Simulation summary

Within r2SCAN with spin–orbit coupling, trigonal Bi4As2S3 (P-3m1, trigonal) (remark: The undoped crystal's own electrons and holes change the coefficient by 10 μV/K or more up to 10¹⁹ per cm³ at 300 K, up to 10²⁰ at 600 K and up to 10²⁰ at 900 K, and the second set's often at heavier doping and lower temperature too. Those values hang on the gap, and on giving electrons and holes the same relaxation time. r2SCAN usually makes a gap too narrow. HSE06 gives these bands a gap of 0.10 eV) is found to have an intrinsic carrier concentration at 300 K of 5e+18 cm⁻³, an intrinsic carrier concentration at 600 K of 2.6e+19 cm⁻³ and an intrinsic carrier concentration at 900 K of 6.4e+19 cm⁻³.
Within r2SCAN with spin–orbit coupling, tetragonal Mg4BaSi3 (P4/mmm, tetragonal) (remark: The undoped crystal's own electrons and holes change the coefficient by 10 μV/K or more up to 10²¹ per cm³ at 300 K, up to 10²¹ at 600 K and up to 10²¹ at 900 K, and the second set's often at heavier doping and lower temperature too. Those values hang on the overlap, and on giving electrons and holes the same relaxation time. r2SCAN can close a real gap. HSE06 gives these bands no gap) is found to have an intrinsic carrier concentration at 300 K of 2e+20 cm⁻³, an intrinsic carrier concentration at 600 K of 2.5e+20 cm⁻³ and an intrinsic carrier concentration at 900 K of 3.1e+20 cm⁻³.
monoclinic NbAs2 (C2/m, monoclinic) was studied in HSE06 with spin–orbit coupling, where its intrinsic carrier concentration at 300 K equals 2.9e+19 cm⁻³, its intrinsic carrier concentration at 600 K equals 7e+19 cm⁻³ and its intrinsic carrier concentration at 900 K equals 1.3e+20 cm⁻³.
Within r2SCAN with spin–orbit coupling, La2HfN2Se2 (I4/mmm) (remark: The undoped crystal's own electrons and holes change the coefficient by 10 μV/K or more up to 10¹⁸ per cm³ at 900 K, and the second set's often at heavier doping and lower temperature too. Those values hang on the gap, and on giving electrons and holes the same relaxation time. r2SCAN usually makes a gap too narrow. HSE06 gives these bands a gap of 1.59 eV) is found to have an intrinsic carrier concentration at 600 K of 1.8e+15 cm⁻³ and an intrinsic carrier concentration at 900 K of 1.1e+17 cm⁻³.
Within HSE06 with spin–orbit coupling, rhombohedral HgMgS2 (R3m, rhombohedral) is found to have an intrinsic carrier concentration at 900 K of 1.2e+15 cm⁻³.
hexagonal MoWSe4 (P-6m2, hexagonal) was studied in r2SCAN with spin–orbit coupling (remark: The undoped crystal's own electrons and holes change the coefficient by 10 μV/K or more up to 10¹⁸ per cm³ at 900 K, and the second set's often at heavier doping and lower temperature too. Those values hang on the gap, and on giving electrons and holes the same relaxation time. r2SCAN usually makes a gap too narrow. HSE06 gives these bands a gap of 1.30 eV), where its intrinsic carrier concentration at 600 K equals 9.2e+15 cm⁻³ and its intrinsic carrier concentration at 900 K equals 4.7e+17 cm⁻³.
Ag3AsSe4 (I-42m) was studied in HSE06 with spin–orbit coupling, where its intrinsic carrier concentration at 300 K equals 8e+13 cm⁻³, its intrinsic carrier concentration at 600 K equals 6.8e+16 cm⁻³ and its intrinsic carrier concentration at 900 K equals 1.1e+18 cm⁻³.
Within r2SCAN with spin–orbit coupling, brownmillerite In2Ba2O5 is found to have an intrinsic carrier concentration at 900 K of 7.7e+15 cm⁻³.
hexagonal Ga4Se3S (P63mc, hexagonal) was studied in HSE06 with spin–orbit coupling, where its intrinsic carrier concentration at 900 K equals 4.8e+14 cm⁻³.
CaCdPb (P-62m) was studied in r2SCAN with spin–orbit coupling (remark: The undoped crystal's own electrons and holes change the coefficient by 10 μV/K or more up to 10²⁰ per cm³ at 300 K, up to 10²¹ at 600 K and up to 10²¹ at 900 K, and the second set's often at heavier doping and lower temperature too. Those values, of which some even have their sign reversed, hang on the overlap, and on giving electrons and holes the same relaxation time. r2SCAN can close a real gap. HSE06 gives these bands no gap), where its intrinsic carrier concentration at 300 K equals 5.9e+20 cm⁻³, its intrinsic carrier concentration at 600 K equals 6.1e+20 cm⁻³ and its intrinsic carrier concentration at 900 K equals 6.4e+20 cm⁻³.
monoclinic Ru2As3P (Pm, monoclinic) was studied in HSE06 with spin–orbit coupling, where its intrinsic carrier concentration at 600 K equals 1.3e+16 cm⁻³ and its intrinsic carrier concentration at 900 K equals 4.9e+17 cm⁻³.
CdI2-type HfS2 was studied in r2SCAN with spin–orbit coupling (remark: The undoped crystal's own electrons and holes change the coefficient by 10 μV/K or more up to 10¹⁸ per cm³ at 900 K, and the second set's often at heavier doping and lower temperature too. Those values hang on the gap, and on giving electrons and holes the same relaxation time. r2SCAN usually makes a gap too narrow. HSE06 gives these bands a gap of 1.84 eV), where its intrinsic carrier concentration at 600 K equals 6.1e+14 cm⁻³ and its intrinsic carrier concentration at 900 K equals 8.3e+16 cm⁻³.
Within r2SCAN with spin–orbit coupling, BaYAuSe3 (Cmcm) is found to have an intrinsic carrier concentration at 900 K of 9.4e+15 cm⁻³.
β-HgS (F-43m) was studied in HSE06 with spin–orbit coupling, where its intrinsic carrier concentration at 300 K equals 2.7e+15 cm⁻³, its intrinsic carrier concentration at 600 K equals 3e+17 cm⁻³ and its intrinsic carrier concentration at 900 K equals 1.9e+18 cm⁻³.
Within HSE06 with spin–orbit coupling, rhombohedral As8Te9 (R-3m, rhombohedral) is found to have an intrinsic carrier concentration at 300 K of 1.3e+19 cm⁻³, an intrinsic carrier concentration at 600 K of 3.2e+19 cm⁻³ and an intrinsic carrier concentration at 900 K of 6.1e+19 cm⁻³.
monoclinic RhSi3P3 (P21, monoclinic) was studied in r2SCAN with spin–orbit coupling, where its intrinsic carrier concentration at 900 K equals 5.1e+16 cm⁻³.
Sb3SeS3 (P-1) was studied in r2SCAN with spin–orbit coupling (remark: The undoped crystal's own electrons and holes change the coefficient by 10 μV/K or more up to 10²¹ per cm³ at 300 K, up to 10²¹ at 600 K and up to 10²¹ at 900 K, and the second set's often at heavier doping and lower temperature too. Those values, of which some even have their sign reversed, hang on the overlap, and on giving electrons and holes the same relaxation time. r2SCAN can close a real gap. HSE06 gives these bands no gap), where its intrinsic carrier concentration at 300 K equals 2.2e+21 cm⁻³, its intrinsic carrier concentration at 600 K equals 2.2e+21 cm⁻³ and its intrinsic carrier concentration at 900 K equals 2.1e+21 cm⁻³.
Bi2OSe2 (Cmc21) was studied in HSE06 with spin–orbit coupling, where its intrinsic carrier concentration at 600 K equals 1.1e+16 cm⁻³ and its intrinsic carrier concentration at 900 K equals 3.3e+17 cm⁻³.
Ca2Bi2O2Se3 (C2/m) was studied in r2SCAN with spin–orbit coupling (remark: The undoped crystal's own electrons and holes change the coefficient by 10 μV/K or more up to 10¹⁸ per cm³ at 900 K, and the second set's often at heavier doping and lower temperature too. Those values hang on the gap, and on giving electrons and holes the same relaxation time. r2SCAN usually makes a gap too narrow. HSE06 gives these bands a gap of 0.97 eV), where its intrinsic carrier concentration at 600 K equals 2.6e+16 cm⁻³ and its intrinsic carrier concentration at 900 K equals 7.9e+17 cm⁻³.
orthorhombic ScCuBi2S5 (Cmc21, orthorhombic) was studied in HSE06 with spin–orbit coupling, where its intrinsic carrier concentration at 900 K equals 4.7e+16 cm⁻³.
tetragonal RhNiAs (P4/nmm, tetragonal) was studied in HSE06 with spin–orbit coupling, where its intrinsic carrier concentration at 300 K equals 1.5e+21 cm⁻³, its intrinsic carrier concentration at 600 K equals 1.5e+21 cm⁻³ and its intrinsic carrier concentration at 900 K equals 1.5e+21 cm⁻³.
Within r2SCAN with spin–orbit coupling, cubic DySb (Fm-3m, cubic) (remark: The undoped crystal's own electrons and holes change the coefficient by 10 μV/K or more up to 10²¹ per cm³ at 300 K, up to 10²¹ at 600 K and up to 10²¹ at 900 K, and the second set's often at heavier doping and lower temperature too. Those values, of which some even have their sign reversed, hang on the overlap, and on giving electrons and holes the same relaxation time. r2SCAN can close a real gap. In the DFT code and without spin-orbit coupling, HSE06 gives these bands no gap) is found to have an intrinsic carrier concentration at 300 K of 4.8e+20 cm⁻³, an intrinsic carrier concentration at 600 K of 5e+20 cm⁻³ and an intrinsic carrier concentration at 900 K of 5.3e+20 cm⁻³.
orthorhombic SnHgCu2Se2S2 (Fmm2, orthorhombic) was studied in HSE06 with spin–orbit coupling, where its intrinsic carrier concentration at 300 K equals 1.2e+14 cm⁻³, its intrinsic carrier concentration at 600 K equals 7.8e+16 cm⁻³ and its intrinsic carrier concentration at 900 K equals 9.6e+17 cm⁻³.
Within HSE06 with spin–orbit coupling, monoclinic Be2Si2AsP3 (C2, monoclinic) is found to have an intrinsic carrier concentration at 900 K of 2.4e+15 cm⁻³.
monoclinic Ba6Ge2NF (P21/c, monoclinic) was studied in r2SCAN with spin–orbit coupling (remark: The undoped crystal's own electrons and holes change the coefficient by 10 μV/K or more up to 10¹⁸ per cm³ at 600 K and up to 10¹⁹ at 900 K, and the second set's often at heavier doping and lower temperature too. Those values hang on the gap, and on giving electrons and holes the same relaxation time. r2SCAN usually makes a gap too narrow. HSE06 gives these bands a gap of 0.78 eV), where its intrinsic carrier concentration at 300 K equals 2.5e+14 cm⁻³, its intrinsic carrier concentration at 600 K equals 3.1e+17 cm⁻³ and its intrinsic carrier concentration at 900 K equals 4.9e+18 cm⁻³.
Within HSE06 with spin–orbit coupling, monoclinic Ga2SrAs2 (P2/m, monoclinic) is found to have an intrinsic carrier concentration at 600 K of 4.5e+15 cm⁻³ and an intrinsic carrier concentration at 900 K of 1.7e+17 cm⁻³.
Within r2SCAN with spin–orbit coupling, TiRuRhGa (F-43m) (remark: The undoped crystal's own electrons and holes change the coefficient by 10 μV/K or more up to 10²⁰ per cm³ at 300 K, up to 10²⁰ at 600 K and up to 10²⁰ at 900 K, and the second set's often at heavier doping and lower temperature too. Those values, of which some even have their sign reversed, hang on the overlap, and on giving electrons and holes the same relaxation time. HSE06 gives these bands a gap of 0.09 eV) is found to have an intrinsic carrier concentration at 300 K of 1.4e+20 cm⁻³, an intrinsic carrier concentration at 600 K of 2e+20 cm⁻³ and an intrinsic carrier concentration at 900 K of 2.9e+20 cm⁻³.
Within HSE06 with spin–orbit coupling, tetragonal GaCd2AgO4 (I-42m, tetragonal) is found to have an intrinsic carrier concentration at 600 K of 3.6e+15 cm⁻³ and an intrinsic carrier concentration at 900 K of 2e+17 cm⁻³.
tetragonal Ca2As (I4/mmm, tetragonal) was studied in HSE06 with spin–orbit coupling, where its intrinsic carrier concentration at 300 K equals 5.9e+16 cm⁻³, its intrinsic carrier concentration at 600 K equals 6.3e+18 cm⁻³ and its intrinsic carrier concentration at 900 K equals 3.5e+19 cm⁻³.
Within r2SCAN with spin–orbit coupling, clinosafflorite (CoAs2) (remark: The undoped crystal's own electrons and holes change the coefficient by 10 μV/K or more up to 10¹⁸ per cm³ at 300 K, up to 10²⁰ at 600 K and up to 10²⁰ at 900 K, and the second set's often at heavier doping and lower temperature too. Those values, of which some even have their sign reversed, hang on the gap, and on giving electrons and holes the same relaxation time. r2SCAN usually makes a gap too narrow. HSE06 gives these bands a gap of 0.28 eV) is found to have an intrinsic carrier concentration at 300 K of 4.2e+17 cm⁻³, an intrinsic carrier concentration at 600 K of 1.7e+19 cm⁻³ and an intrinsic carrier concentration at 900 K of 7.6e+19 cm⁻³.
trigonal Au3RbSe2 (P-3m1, trigonal) was studied in HSE06 with spin–orbit coupling, where its intrinsic carrier concentration at 900 K equals 1.2e+15 cm⁻³.
ScH3 (Fm-3m) was studied in r2SCAN with spin–orbit coupling (remark: The undoped crystal's own electrons and holes change the coefficient by 10 μV/K or more up to 10²¹ per cm³ at 300 K, up to 10²¹ at 600 K and up to 10²¹ at 900 K, and the second set's often at heavier doping and lower temperature too. Those values, of which some even have their sign reversed, hang on the overlap, and on giving electrons and holes the same relaxation time. r2SCAN can close a real gap. HSE06 gives these bands no gap), where its intrinsic carrier concentration at 300 K equals 1.5e+21 cm⁻³, its intrinsic carrier concentration at 600 K equals 1.6e+21 cm⁻³ and its intrinsic carrier concentration at 900 K equals 1.8e+21 cm⁻³.